hexagonal GaNiHf (P$\bar{6}$2m), after r2SCAN structural relaxation | PBEsol + Boltzmann transport with a constant relaxation time (remark: the same calculation in r2SCAN missed its lab check on Hall coefficients for a constant mean free path; may not be converged; so anisotropic that a polycrystal's value can lie far from the mean; numerically unsure, as it hardly conducts in one direction) | ordinary R$_{H}$ at 295 K (H ∥ a, low-field limit, negative if electron-like) -0.355 ×10⁻¹⁰ m³/C | low-field ordinary R$_{H}$ (295 K, H ∥ c) 14.4 ×10⁻¹⁰ m³/C | ordinary Hall effect (OHE) coefficient averaged over orientations at 295 K (weak field, negative for electrons) 4.57 ×10⁻¹⁰ m³/C
solution equilibrium [Ga(H$_{2}$O)$_{6}$]^3+ + C$_{6}$H$_{4}$NO$_{2}$^- <=> [Ga(C$_{6}$H$_{4}$NO$_{2}$)(H$_{2}$O)$_{4}$]^2+ + 2 H$_{2}$O with water as the solvent, ligand, in any protonation state: picolinate | LC-ωPBE-D3(BJ)/SMD//B3LYP-D4 with no outer waters (remark: the same calculation in ωB97M-V/SMD missed its lab check; the method's mean absolute error on like measurements is 8.8 log units) | log10 of the complex formation constant at 25 °C 21.0
amorphous Si3N4 with 4.3 NH2 and 4.3 NH per nm², reaction Mo(CO)6 → Mo(CO)5* + CO at a full inhibitor layer of 2,2,6,6-tetramethyl-3,5-heptanedione (enol) (bound by Hthd + NH2* → C11H19O2* + NH3; 1.7 per nm²), 1.16 nm² cell | r²SCAN+rVV10 (remark: not checked against measurements; from a constrained structure, not a true saddle; its edge-sharing tetrahedra may be unusually reactive; one patch of a glass that a learned potential made; the slab has a lower form) | apparent activation energy relative to the separated reactants 5.11 eV | activation energy from the adsorbed state 5.53 eV | change in transition-state energy on inhibition, inhibited minus uninhibited, most favourable site on each surface 4.57 eV
S_Al at the metastable Σ5 (310)[001] STGB in θ-CuAl$_{2}$, one impurity atom per 0.91 nm² | r²SCAN (remark: not checked against measurements) | Rice-Wang embrittlement energy per solute atom, signed negative for embrittlers and positive for cohesion enhancers, solute not redistributed after cleavage 0.24 eV | change in the Griffith work of interfacial separation due to the solute (solute left at the site where cleavage finds it) 0.04 J m-2 | solute segregation energy to the free surface of CuAl$_{2}$, substitutional bulk reference, no migration to another surface site after cleavage (negative favours segregation) -1.53 eV